Simulation summary

| formula | space group | functional | result |
|---|---|---|---|
| Y4ZrSb5 | I4/mmm | r2SCAN+rVV10 | ⟨V<sub>Bader</sub>⟩(Y) 16.5 Å3; ⟨V<sub>Bader</sub>⟩(Zr) 17.5 Å3; ⟨V<sub>Bader</sub>⟩(Sb) 40.1 Å3 |
| nickel palladium niobium telluride NiPdNbTe<sub>3</sub> | P2<sub>1</sub>/m, monoclinic | r2SCAN+rVV10 | ⟨V<sub>Bader</sub>⟩(Ni) 12.3 Å3; ⟨V<sub>Bader</sub>⟩(Pd) 19.2 Å3; ⟨V<sub>Bader</sub>⟩(Nb) 14.4 Å3; ⟨V<sub>Bader</sub>⟩(Te) 32.4 Å3 |
| copper magnesium tantalum oxide CuMg<sub>2</sub>Ta<sub>2</sub>O<sub>8</sub> | C2/c, monoclinic | r2SCAN+U | ⟨V<sub>Bader</sub>⟩(Cu) 9.2 Å3; ⟨V<sub>Bader</sub>⟩(Mg) 4.7 Å3; ⟨V<sub>Bader</sub>⟩(Ta) 9.3 Å3; ⟨V<sub>Bader</sub>⟩(O) 13.4 Å3 |
| cesium lutetium cadmium telluride CsLuCdTe<sub>3</sub> | Cmcm, orthorhombic | r2SCAN+rVV10 | ⟨V<sub>Bader</sub>⟩(Cs) 39.1 Å3; ⟨V<sub>Bader</sub>⟩(Lu) 16.2 Å3; ⟨V<sub>Bader</sub>⟩(Cd) 21.8 Å3; ⟨V<sub>Bader</sub>⟩(Te) 46.5 Å3 |
| Y2Hf3Si4 | P21/c | DFT (r2SCAN) | ⟨V<sub>Bader</sub>⟩(Y) 15.7 Å3; ⟨V<sub>Bader</sub>⟩(Hf) 15.9 Å3; ⟨V<sub>Bader</sub>⟩(Si) 24.3 Å3 |
| gallium titanium vanadium sulfide GaTi<sub>2</sub>V<sub>2</sub>S<sub>8</sub> | Imm2, orthorhombic | DFT (r2SCAN) | ⟨V<sub>Bader</sub>⟩(Ga) 12.9 Å3; ⟨V<sub>Bader</sub>⟩(Ti) 9.0 Å3; ⟨V<sub>Bader</sub>⟩(V) 9.7 Å3; ⟨V<sub>Bader</sub>⟩(S) 24.3 Å3 |
| sodium lithium rhodium chloride NaLiRhCl<sub>6</sub> | P-31c, trigonal | DFT (r2SCAN) | ⟨V<sub>Bader</sub>⟩(Na) 9.3 Å3; ⟨V<sub>Bader</sub>⟩(Li) 3.5 Å3; ⟨V<sub>Bader</sub>⟩(Rh) 12.7 Å3; ⟨V<sub>Bader</sub>⟩(Cl) 29.4 Å3 |
| OsO2F3 | P21/c | r2SCAN+rVV10 | ⟨V<sub>Bader</sub>⟩(Os) 9.8 Å3; ⟨V<sub>Bader</sub>⟩(O) 14.1 Å3; ⟨V<sub>Bader</sub>⟩(F) 13.2 Å3 |
| Zr<sub>5</sub>Mn<sub>4</sub>Pd intermetallic | P4/mmm, tetragonal | DFT (r2SCAN) | ⟨V<sub>Bader</sub>⟩(Zr) 17.3 Å3; ⟨V<sub>Bader</sub>⟩(Mn) 20.1 Å3; ⟨V<sub>Bader</sub>⟩(Pd) 22.0 Å3 |
| Mg<sub>2</sub>InGa<sub>4</sub> intermetallic | P1, triclinic | DFT (r2SCAN) | ⟨V<sub>Bader</sub>⟩(Mg) 7.7 Å3; ⟨V<sub>Bader</sub>⟩(In) 28.4 Å3; ⟨V<sub>Bader</sub>⟩(Ga) 24.3 Å3 |
| La<sub>7</sub>Pt<sub>3</sub> intermetallic | P6<sub>3</sub>mc, hexagonal | DFT (r2SCAN) | ⟨V<sub>Bader</sub>⟩(La) 29.3 Å3; ⟨V<sub>Bader</sub>⟩(Pt) 33.9 Å3 |
| Sr<sub>6</sub>Ni<sub>2</sub>Ag intermetallic | Immm, orthorhombic | DFT (r2SCAN) | ⟨V<sub>Bader</sub>⟩(Sr) 28.3 Å3; ⟨V<sub>Bader</sub>⟩(Ni) 37.2 Å3; ⟨V<sub>Bader</sub>⟩(Ag) 59.9 Å3 |
| titanium nickel boride Ti<sub>2</sub>NiB<sub>2</sub> | Cmmm, orthorhombic | DFT (r2SCAN) | ⟨V<sub>Bader</sub>⟩(Ti) 9.0 Å3; ⟨V<sub>Bader</sub>⟩(Ni) 15.1 Å3; ⟨V<sub>Bader</sub>⟩(B) 9.6 Å3 |
| Cu<sub>3</sub>O<sub>2</sub>(PO<sub>4</sub>) | Cmc2<sub>1</sub>, orthorhombic | DFT (r2SCAN) | ⟨V<sub>Bader</sub>⟩(Cu) 10.3 Å3; ⟨V<sub>Bader</sub>⟩(P) 2.9 Å3; ⟨V<sub>Bader</sub>⟩(O) 13.6 Å3 |
| tetragonal Pr<sub>2</sub>NiO<sub>4</sub> | I4/mmm, tetragonal | r2SCAN+U | ⟨V<sub>Bader</sub>⟩(Pr) 17.0 Å3; ⟨V<sub>Bader</sub>⟩(Ni) 7.7 Å3; ⟨V<sub>Bader</sub>⟩(O) 12.6 Å3 |
| monoclinic Tl3Sr2UTe6 | C2/m, no. 12 | r2SCAN+rVV10 | ⟨V<sub>Bader</sub>⟩(Tl) 32.8 Å3; ⟨V<sub>Bader</sub>⟩(Sr) 20.6 Å3; ⟨V<sub>Bader</sub>⟩(U) 22.3 Å3; ⟨V<sub>Bader</sub>⟩(Te) 46.1 Å3 |
| Zr<sub>2</sub>Cu<sub>2</sub>Al<sub>3</sub> intermetallic | Cmcm, orthorhombic | DFT (r2SCAN) | ⟨V<sub>Bader</sub>⟩(Zr) 16.3 Å3; ⟨V<sub>Bader</sub>⟩(Cu) 19.1 Å3; ⟨V<sub>Bader</sub>⟩(Al) 15.6 Å3 |
| MgRh<sub>5</sub>Al<sub>6</sub> intermetallic | Immm, orthorhombic | DFT (r2SCAN) | ⟨V<sub>Bader</sub>⟩(Mg) 5.1 Å3; ⟨V<sub>Bader</sub>⟩(Rh) 24.3 Å3; ⟨V<sub>Bader</sub>⟩(Al) 6.3 Å3 |
| Ba<sub>2</sub>GeBi<sub>5</sub> | I4mm, tetragonal | r2SCAN+rVV10 | ⟨V<sub>Bader</sub>⟩(Ba) 29.1 Å3; ⟨V<sub>Bader</sub>⟩(Ge) 30.4 Å3; ⟨V<sub>Bader</sub>⟩(Bi) 38.5 Å3 |
| strontium tin phosphide Sr<sub>14</sub>Sn<sub>3</sub>P<sub>12</sub> | R3, rhombohedral | r2SCAN+rVV10 | ⟨V<sub>Bader</sub>⟩(Sr) 19.9 Å3; ⟨V<sub>Bader</sub>⟩(Sn) 24.9 Å3; ⟨V<sub>Bader</sub>⟩(P) 36.9 Å3 |
| La<sub>12</sub>Co<sub>5</sub>Ni intermetallic | C2/m, monoclinic | r2SCAN+rVV10 | ⟨V<sub>Bader</sub>⟩(La) 32.7 Å3; ⟨V<sub>Bader</sub>⟩(Co) 24.6 Å3; ⟨V<sub>Bader</sub>⟩(Ni) 25.9 Å3 |
| LaAu<sub>9</sub>Ga<sub>3</sub> intermetallic | C2/m, monoclinic | DFT (r2SCAN) | ⟨V<sub>Bader</sub>⟩(La) 20.7 Å3; ⟨V<sub>Bader</sub>⟩(Au) 20.2 Å3; ⟨V<sub>Bader</sub>⟩(Ga) 12.6 Å3 |
| MgNiSn<sub>2</sub> intermetallic | Cmcm, orthorhombic | DFT (r2SCAN) | ⟨V<sub>Bader</sub>⟩(Mg) 7.4 Å3; ⟨V<sub>Bader</sub>⟩(Ni) 19.0 Å3; ⟨V<sub>Bader</sub>⟩(Sn) 26.2 Å3 |
| thallium silver uranium bromide Tl<sub>2</sub>AgUBr<sub>8</sub> | P2/m, monoclinic | r2SCAN+U | ⟨V<sub>Bader</sub>⟩(Tl) 34.3 Å3; ⟨V<sub>Bader</sub>⟩(Ag) 26.1 Å3; ⟨V<sub>Bader</sub>⟩(U) 18.8 Å3; ⟨V<sub>Bader</sub>⟩(Br) 40.5 Å3 |
| barium samarium iron sulfide BaSm<sub>2</sub>FeS<sub>5</sub> | I4/mcm, tetragonal | DFT (r2SCAN) | ⟨V<sub>Bader</sub>⟩(Ba) 25.6 Å3; ⟨V<sub>Bader</sub>⟩(Sm) 17.3 Å3; ⟨V<sub>Bader</sub>⟩(Fe) 12.3 Å3; ⟨V<sub>Bader</sub>⟩(S) 26.5 Å3 |
| ZrTaCo<sub>2</sub>Ir<sub>2</sub>Zn<sub>2</sub> | P-4m2, tetragonal | DFT (r2SCAN) | ⟨V<sub>Bader</sub>⟩(Zr) 12.2 Å3; ⟨V<sub>Bader</sub>⟩(Ta) 12.7 Å3; ⟨V<sub>Bader</sub>⟩(Co) 13.0 Å3; ⟨V<sub>Bader</sub>⟩(Ir) 21.1 Å3; ⟨V<sub>Bader</sub>⟩(Zn) 11.5 Å3 |
| C9H16N2O7S | P21 | r2SCAN+rVV10 | ⟨V<sub>Bader</sub>⟩(C) 8.5 Å3; ⟨V<sub>Bader</sub>⟩(H) 5.1 Å3; ⟨V<sub>Bader</sub>⟩(O) 18.0 Å3; ⟨V<sub>Bader</sub>⟩(N) 11.6 Å3; ⟨V<sub>Bader</sub>⟩(S) 5.0 Å3 |
| chromium titanium niobium oxide Cr<sub>3</sub>Ti<sub>3</sub>Nb<sub>2</sub>O<sub>16</sub> | P1, triclinic | r2SCAN+U | ⟨V<sub>Bader</sub>⟩(Cr) 7.5 Å3; ⟨V<sub>Bader</sub>⟩(Ti) 6.9 Å3; ⟨V<sub>Bader</sub>⟩(Nb) 9.2 Å3; ⟨V<sub>Bader</sub>⟩(O) 13.5 Å3 |
| Mg<sub>3</sub>Cu<sub>5</sub> intermetallic | Cmmm, orthorhombic | DFT (r2SCAN) | ⟨V<sub>Bader</sub>⟩(Mg) 5.6 Å3; ⟨V<sub>Bader</sub>⟩(Cu) 19.1 Å3 |
| strontium iridium germanide SrIr<sub>3</sub>Ge<sub>2</sub> | P6/mmm, hexagonal | DFT (r2SCAN) | ⟨V<sub>Bader</sub>⟩(Sr) 17.1 Å3; ⟨V<sub>Bader</sub>⟩(Ir) 20.9 Å3; ⟨V<sub>Bader</sub>⟩(Ge) 13.3 Å3 |
| CoPt<sub>2</sub>Zn intermetallic | P4/mmm, tetragonal | DFT (r2SCAN) | ⟨V<sub>Bader</sub>⟩(Co) 10.0 Å3; ⟨V<sub>Bader</sub>⟩(Pt) 17.5 Å3; ⟨V<sub>Bader</sub>⟩(Zn) 10.1 Å3 |
| nickel vanadium oxide NiV<sub>2</sub>O<sub>6</sub> | C2/m, monoclinic | r2SCAN+U | ⟨V<sub>Bader</sub>⟩(Ni) 9.2 Å3; ⟨V<sub>Bader</sub>⟩(V) 6.7 Å3; ⟨V<sub>Bader</sub>⟩(O) 12.8 Å3 |